Computed values

| Compound | Method | Remark | Allen-Feldman thermal conductivity at 300 K [W/(m K)] | Thermal diffusivity at 300 K [mm²/s] |
|---|---|---|---|---|
| a-SiB0.5N1.833 (mass density 2.854 g cm⁻³) | r²SCAN+rVV10 | a learned potential made the glass; this method failed its lab check; its conductivities tend to be low | 1.43 | 0.693 |
| a-SiMgON (36.2 at.% Si, 5.4 at.% Mg, 19.9 at.% O and 38.6 at.% N) | r²SCAN+rVV10 | a learned potential made the glass; this method failed its lab check; its conductivities tend to be low | 1.25 | 0.602 |
| a-Se-S-As (27 at.% S and 5 at.% As, balance Se) | r²SCAN+rVV10 | a learned potential made the glass; this method failed its lab check; its conductivities tend to be low | 0.127 | 0.0985 |
| a-Se-Ge-Sn (26 at.% Ge and 10 at.% Sn, balance Se) | r²SCAN+rVV10 | a learned potential made the glass; this method failed its lab check; its conductivities tend to be low | 0.152 | 0.116 |